BaSr3Zn2 (P4mm), +2% [001] uniaxial strain
functional: v2-sregTM
average DOS within approximately ±0.2 eV of the Fermi level: 0.880 states/eV per atom